Simulation summary

- Ge3N4 [I-43d]: r2SCAN+D3(BJ) (remark: doubtful: it includes the strain energy of another functional's geometry) heat of formation -0.17 eV atom⁻¹; vs measured: Ge3N4 (phase not stated): formation enthalpy = -67 kJ/mol (298 K)
- In3GaAs3Bi [Amm2]: DFT (PBEsol) heat of formation -0.07 eV atom⁻¹